Simulation summary

Mo6PtAl (P-4m2, tetragonal), neutral Al antisite on the Pt site, calculated in a cell of 32 atoms by DFT-r2SCAN -> DOS near E_F (about ±0.4 eV) 0.651 states/eV per atom
1T-SiTe2 (P-3m1), Se substituting for Si, 5.56% Se by HSE06+D3(BJ) (remark: doubtful: the k-mesh, or the interpolation on it, may be too coarse) -> DOS near E_F (about ±0.4 eV) 0.293 states/eV per atom